Calculated properties

rev-vdW-DF2 run on reaction Si3H8* → SiH3SiHSiH3* + H* on Si-terminated C54-TiSi2(111) precovered with 3.9 (Cp) per nm², simulation cell of 1.82 nm² in the surface plane (remark: the layer has a lower arrangement that the search missed; the surface itself rearranges; the layer rearranges into a higher form than its reference, and a lower one may exist; the barrier may be too low, as DFT didn't follow the whole path) finished: d(Si–H) at the transition state for the bond being cleaved = 1.93 angstrom, magnitude of the TS imaginary frequency with the slab atoms held fixed = 107 1/cm, Bader charge on the adsorbate in the transition state (net) = -0.42 e, zero-point energy contribution to the forward activation barrier = -0.07 eV
rev-vdW-DF2 run on reaction SiHCl3* → SiCl3* + H* on Si-terminated CoSi2(111) precovered with 2.7 Me-amd per nm², 1.49 nm² cell, Me-amd: N,N'-dimethylacetamidinate (remark: the layer has a lower arrangement that the search missed; the barrier may be too low, as DFT didn't follow the whole path) finished: d(Si–H) at the transition state for the bond being cleaved = 1.77 angstrom, magnitude of the TS imaginary frequency with the slab atoms held fixed = 614 1/cm, Bader charge on the adsorbate in the transition state (net) = -0.51 e, zero-point energy contribution to the forward activation barrier = -0.14 eV
rev-vdW-DF2 run on SiH2I2* → SiHI2* + H* step on NiSi(111) with Ni/Si termination and a dmap precoverage of 1.9 nm⁻², 1.54 nm² cell, dmap: 1-dimethylamino-2-propoxide (remark: the layer has a lower arrangement that the search missed) finished: d(Si–H) at the transition state for the bond being cleaved = 1.97 angstrom, magnitude of the TS imaginary frequency with the slab atoms held fixed = 290 1/cm, Bader charge on the adsorbate in the transition state (net) = -0.37 e, zero-point energy contribution to the forward activation barrier = -0.06 eV
rev-vdW-DF2 run on formation of SiH2CH3* and H* from SiH3CH3* on the Co/Si-terminated CoSi(100) slab with CO preadsorbed at a surface density of 3.4 nm⁻², simulation cell of 1.17 nm² in the surface plane finished: d(Si–H) at the transition state for the bond being cleaved = 2.53 angstrom, magnitude of the TS imaginary frequency with the slab atoms held fixed = 332 1/cm, Bader charge on the adsorbate in the transition state (net) = -0.16 e, zero-point energy contribution to the forward activation barrier = -0.07 eV